With r2SCAN+rVV10, we obtain for Ga3Al6Sb5As4 (Imm2) a magnetization M of 0.00 μ_B/atom.